| compound | space group | case | method | result |
|---|---|---|---|---|
| ErFe6Ge6 | P6/mmm | - | r2SCAN | E<sub>f</sub> -0.22 eV/atom |
| intermetallic ScTaRu<sub>2</sub> | #225 | (221) face | PBEsol | WF 3.86 eV |